According to r2SCAN, La4InSi [P21/m, monoclinic] has a net magnetic moment of 0.07 μB/atom.
According to r2SCAN+U, Sr2MnO4 [P21/c, monoclinic] has a net magnetic moment of 0.00 μB/atom.
At the r2SCAN level, FeNiPd6 [P4/mmm, tetragonal] shows a net magnetic moment of 0.79 μB/atom.
According to r2SCAN+rVV10, Rb4TlO3 [Cc, monoclinic] has a net magnetic moment of 0.00 μB/atom.
At the r2SCAN+U level, Ni2ScGeO6 [P1, triclinic] shows a net magnetic moment of 0.00 μB/atom.
At the r2SCAN level, YNi9Zn2 [R-3m, rhombohedral] shows a net magnetic moment of 0.30 μB/atom.
According to r2SCAN, beta-Ti3Au [Pm-3n, cubic] has a net magnetic moment of 0.00 μB/atom.
At the r2SCAN level, AgMnTeO6 [P-31c, trigonal] shows a net magnetic moment of 0.22 μB/atom.
According to r2SCAN+U, Mg4Mn9O13 [R3m, rhombohedral] has a net magnetic moment of 0.00 μB/atom.
At the r2SCAN level, VCrAs4 [Cm, monoclinic] shows a net magnetic moment of 0.00 μB/atom.
According to r2SCAN, Cr3Ni12Al [P4/mmm] has a net magnetic moment of 0.36 μB/atom.
According to r2SCAN+U, nickel chromate (NiCrO4) [C2/m, monoclinic] has a net magnetic moment of 0.33 μB/atom.
At the r2SCAN+rVV10 level, Cs3CaCe3S8 [R-3m] shows a net magnetic moment of 0.00 μB/atom.
At the r2SCAN level, Yb2Fe12P7 [P-6, hexagonal] shows a net magnetic moment of 0.00 μB/atom.
At the r2SCAN+rVV10 level, K3RuCl6 [P21/c, monoclinic] shows a net magnetic moment of 0.10 μB/atom.
According to r2SCAN, NpP2BrO8 [P-1, triclinic] has a net magnetic moment of 0.17 μB/atom.